Calculated properties

formula & symmetry & system & theory & result \\
\hline
FeK₂C₄O₄(001) surface & Fddd & ISPIN = 1 & r2SCAN & surface energy 0.14 J/m² \\
SrAg2GeSe4 & I222 & - & r2SCAN & net moment 0.00 μB per atom \\